According to HSE06 on r²SCAN geometries, a Zn atom (neighbours O at 1.86, 1.87, 2.13 and 2.16 Å; nearest metal In at 2.87 Å; 2.88 Å from the defect) at an O vacancy holding two H (charge +1; as two H on metals; the missing O was bonded to 1 Ga and 2 Zn; nearest metals Zn at 1.7 Å, Zn at 2.6 Å, Ga at 3.5 Å, Zn at 3.5 Å and Zn at 3.5 Å) in amorphous-phase InGaZnO4 (remark: a learned potential made the glass; this form is never the stable one in HSE06) has an integrated s spin density within the atom's PAW sphere of -0.001 electrons, a p component of the local spin magnetization in the PAW sphere of 0.000 electrons and an on-site d spin population (PAW sphere) of 0.003 electrons.